With r²SCAN, we obtain for an O atom (bonded to 2 In and 1 Ga; to 2 In and 2 Ga without the defect; 3.49 Å from the defect) at an O vacancy (charge +2; the missing O was bonded to 1 In and 2 Ga; nearest metals Ga at 2.1 Å, In at 2.2 Å, Ga at 2.6 Å, Ga at 2.8 Å and In at 3.6 Å) in indium gallium oxide (amorphous, 2 In per 1 Ga) (remark: such values missed their lab check; a learned potential made the glass; includes a lasting rearrangement of the glass) a ¹⁷O QCC (C_Q) of 5.37 MHz and a quadrupolar asymmetry of 0.20.
With LAK on r2SCAN geometries, we obtain for an O atom (bonded to 3 Ga; 3.89 Å from the defect) at interstitial H (charge -1; as H on metal; nearest metals Ga at 1.6 Å, Ga at 2.9 Å, In at 3.4 Å, In at 3.4 Å and Ga at 3.5 Å) in amorphous In-Ga oxide (In:Ga = 1:5) (remark: such values missed their lab check; a learned potential made the glass; usually not the lowest form at this charge) a ¹⁷O QCC (C_Q) of 4.91 MHz.
Calculations on an O atom (bonded to 2 Ga and 1 Zn; 3.29 Å from the defect) at an O vacancy with one H 2.2 Å away (charge -1; as H on metal; the missing O was bonded to 1 Ga and 3 Zn; the metals nearest to the vacant site are Ga at 1.5 Å, Zn at 1.7 Å, Zn at 1.8 Å, Zn at 2.0 Å and Ga at 3.3 Å) in gallium zinc oxide (amorphous, 1 Ga per 1 Zn) with LAK on r2SCAN geometries (remark: such values missed their lab check; a learned potential made the glass; metals trap two of the electrons) yield a ¹⁷O QCC (C_Q) of 5.06 MHz.
With LAK on r2SCAN geometries, we obtain for an O atom (bonded to 2 In, 1 Ga and 1 Zn; 3.99 Å from the defect) at interstitial H (charge -1; as a hydroxyl; nearest metals In at 2.6 Å, In at 2.7 Å, In at 2.8 Å, Zn at 3.2 Å and In at 3.2 Å) in amorphous In-Ga-Zn-O (In:Ga:Zn = 4:1:1) (remark: such values missed their lab check; a learned potential made the glass; it may ionize in a larger cell; metals trap two of the electrons, and in HSE06 such forms are almost never as stable as charge +1) a ¹⁷O QCC (C_Q) of -3.20 MHz.